1. TiN(111), with a full layer of O in the places of the next N, and H on one O in three, carrying the product of O-H* + Ru(tmm)(CO)3 → O-Ru(CO)3(tmm·H)*, reaction Ru(CO)3(tmm·H)* + H2 → RuH(CO)3* + tmm·H2, 0.93 nm² cell: r2SCAN+rVV10 (remark: not checked against measurements; other bonds change too; the precursor's own reaction is doubtful; the reference surface relaxed to a lower form) energy of the adsorbed products relative to the separated reactants -0.65 eV, byproduct desorption energy, E_des 1.63 eV